Computed values

L10 AuCu [P4/mmm], -1% uniaxial strain along [100] by DFT-HSE06 (remark: without LO-TO splitting) → highest zone-center phonon frequency 185 cm⁻¹
Lu2Al2GaN5 [R-3m], -1.2% uniaxial strain along [1-100] by DFT-PBEsol (remark: without LO-TO splitting) → highest zone-center phonon frequency 711 cm⁻¹
tetragonal AlGa$_{2}$InAs$_{4}$ [I$\bar{4}$] by DFT-r2SCAN (remark: without LO-TO splitting) → highest zone-center phonon frequency 344 cm⁻¹
tetragonal ZnRh$_{2}$Hf [I4/mmm], on the lattice of TaRh2Zn by DFT-r2SCAN (remark: without LO-TO splitting) → highest zone-center phonon frequency 212 cm⁻¹
Pb2SnSe2Te [P-3m1] by DFT-r2SCAN (remark: without LO-TO splitting) → highest zone-center phonon frequency 141 cm⁻¹
Al4AsSb3 [P3m1] by DFT-PBEsol (remark: without LO-TO splitting) → highest zone-center phonon frequency 351 cm⁻¹
CsAg2Cl3 [Immm] by DFT-PBEsol (remark: without LO-TO splitting) → highest zone-center phonon frequency 233 cm⁻¹
rhombohedral Ge$_{5}$SSe$_{3}$Te [R3m], +0.5% biaxial strain in the (0001) plane by PET-OMAD-S (machine-learned potential) (remark: without LO-TO splitting) → highest zone-center phonon frequency 239 cm⁻¹